Simulation summary

We ran r²SCAN on the neutral point defect V_Te in La2N2Te [C2/c] (Te-rich) and found that its unrelaxed defect formation energy is 4.23 eV and its net magnetic moment change Δμ is 0.0 Bohr magnetons.
When the neutral point defect V_Nb in SrNb8O14 [Pbam] (under Nb-rich conditions, 8i site with fractional coordinates 0.13, 0.58, 0.23) is calculated with r²SCAN, the unrelaxed defect formation energy is 6.20 eV and the net magnetic moment change Δμ is 1 Bohr magnetons.
We ran r²SCAN on the neutral point defect V_Mn in Mn2CoAl [F-43m] (lattice site 4a (0 0 0), μ_Mn at the Mn-rich limit) and found that its unrelaxed defect formation energy is 2.03 eV and its net magnetic moment change Δμ is -0.6 Bohr magnetons.
When a neutral Bi vacancy in Bi2GeO5 [Cmc21] (Bi-rich) is calculated with r²SCAN, the unrelaxed defect formation energy is 8.91 eV and the net magnetic moment change Δμ is 1 Bohr magnetons.
We ran r²SCAN on the neutral point defect V_Mo in Mo2N [P6_3/mmc] (Mo-rich) and found that its unrelaxed defect formation energy is 2.90 eV and its net magnetic moment change Δμ is 0.0 Bohr magnetons.
We ran r²SCAN on the neutral point defect V_S in Ag2AlBS4 [I-4] (S-rich) and found that its unrelaxed defect formation energy is 4.40 eV and its net magnetic moment change Δμ is 0.0 Bohr magnetons.
We ran r²SCAN on a neutral In vacancy in Ti2In5 [P4/mbm] (site 2c at 0 0.5 0.5, In-rich) and found that its unrelaxed defect formation energy is 1.68 eV and its net magnetic moment change Δμ is 0.5 Bohr magnetons.
We ran r²SCAN on the neutral point defect V_B in Y3Ni13B2 [P6/mmm] (B-rich) and found that its unrelaxed defect formation energy is 1.65 eV and its net magnetic moment change Δμ is 0.0 Bohr magnetons.
When a neutral Sr vacancy in SrY2O4 [Pnma] (Sr-rich) is calculated with r²SCAN, the unrelaxed defect formation energy is 10.24 eV.
When the neutral point defect V_Ir in Co5Ir3 [C2/c] (in the iridium-rich limit, 4e position at fractional coordinates 0, 0.54, 0.25) is calculated with r²SCAN, the unrelaxed defect formation energy is 2.00 eV and the net magnetic moment change Δμ is 1.4 Bohr magnetons.
When the neutral point defect V_Si in orthorhombic PtSi [Pnma] (Si-rich) is calculated with r²SCAN, the unrelaxed defect formation energy is 0.81 eV and the net magnetic moment change Δμ is 0.0 Bohr magnetons.
We ran r²SCAN on the neutral point defect V_As in TiNiAs [Pnma] (As-rich) and found that its unrelaxed defect formation energy is 3.63 eV.